HSE06 predicts that Hf₄Ti₄BiAsSb₂ (Amm2) (remark: doubtful: the cell and its end members may not have kept one structure) has an energy of mixing ΔE_mix (reference states: Hf₂Ti₂BiSb and Hf₂Ti₂AsSb, both in space group I4mm) of 26.92 meV per atom.